Simulation summary

trigonal C3GeSi2 (P3m1, #156) by PBEsol -> formation energy 0.14 eV per atom
trigonal Br6Cs5Rb (P-3m1, #164) by PBE+D3(BJ) -> formation energy -2.08 eV per atom